Simulation summary

## a Si dangling bond (backed by two C and one N) near the interface of nitrided SiO2 on 4H-SiC(11-20), 0.6 Å into the 4H-SiC from interface 1, total charge 0, reaction: Si-H + HF → Si-F + H2
HISS results
remark: one path at one site in one model; an end point may not be fully relaxed; not checked against measurements
forward barrier: 1.40 eV